Calculated properties

When La on Zr's site next to a vacancy of O in HfZrO4 (Pc) (on the O site with 1 Hf + 2 Zr neighbours at a mean 2.11 Å, net spin 0 μB at charge -1 and 1 μB at charge -2) is calculated with DD-r2SCAN (remark: one charge is never the lowest (negative U); such barriers missed their lab check, and real ones can be far lower), the classical electron-capture energy barrier from the crossing of the configuration-coordinate curves, initial charge -1 is 0.00 eV and the activation barrier for capture of an electron at charge -1, Marcus model is 0.01 eV.
We ran DD-r2SCAN on the S<sub>C</sub>-V<sub>C</sub> complex in cubic diamond (C) (spin magnetic moments of 1 and 0 μB in charge states -1 and -2, respectively) (remark: such barriers missed their lab check, and real ones can be far lower) and found that its classical electron-capture energy barrier from the crossing of the configuration-coordinate curves, initial charge -1 is 0.63 eV and its activation barrier for capture of an electron at charge -1, Marcus model is 0.57 eV.